amorphous In-Ga-Zn oxide (In:Ga:Zn = 1:1:4), metal with a share of the trapped electrons at interstitial H (charge -1; with two electrons trapped on metals)
functional: r2SCAN ΔSCF
remark: not checked against measurements; a learned potential made the glass; most sites may ionize in a larger cell; some sites include a lasting rearrangement of the glass; most sites are probably less stable than at charge +1
dispersion (1 s.d.) of zinc 2p core-level shifts among the 9 such sites occupied by zinc: 0.24 eV

Ru_6 cluster on monolayer WS2, minimum-energy configuration found, non-reacted with the surface
functional: rev-vdW-DF2
remark: the same calculation in r2SCAN+rVV10 missed its lab check; rests on an intact structure that is metastable against reacting with the surface; its magnetic state differs between methods
fragmentation energy into adsorbed clusters of 4 and 2 atoms: 3.08 eV